- Ir2Cu2Ni (R-3m), in the unit cell of Ir2Cu2Pd: PBEsol+DMFT largest local d moment surviving at long times in the paramagnet 0.362 Bohr magnetons, maximum short-time (τ = 0) d-shell moment 1.028 Bohr magnetons, quasiparticle mass enhancement factor m*/m_b 1.541
- BaLaCuSe3 (Cmcm): r²SCAN theoretical band gap 1.5 eV